Calculated properties

Ni-Cu-Al compound NiCuAl3 in P3m1, (11-20) surface plane, slab thickness = 8.2 Å | PBE | work function: 4.62 eV
NbMoB4 in P6/mmm, (11-20) surface, 7.7 Å film | PBEsol | work function: 4.99 eV
Ni-In compound NiIn2 in I4/mcm | PET-OMat-S (machine-learned potential) | bulk modulus: 57 GPa
B27 titanium monosilicide(0 0 1) slab, slab thickness = 7.4 Å | rev-vdW-DF2 | density of states within about 0.2 eV of the Fermi level: 1.038 states/eV per atom
molybdenum indium selenide (Mo3InSe3) in P6_3/m, (10-10) surface plane, slab thickness = 15.2 Å | PET-MAD-S 1.6 (machine-learned potential) | surface energy: 0.10 J/m2
calcium magnesium antimonide (CaMg2Sb2) in P-3m1, (10-11) surface plane, slab thickness = 14.2 Å | PBE+D3 | ionization energy: 4.89 eV
hafnium tantalum tungsten carbide (Hf2TaWC3) in R3m, Zr atom occupying a Ta lattice site, sublattice concentration 1/4 | PBE | substitution energy: -0.29 eV
CsCl-type CsH in Pm-3m, (110) surface, 5.4 Å film | PBE | computed smallest direct gap: 2.632 eV; vs observed: CsH (Fm-3m): band gap = 4.4 eV (at zero pressure)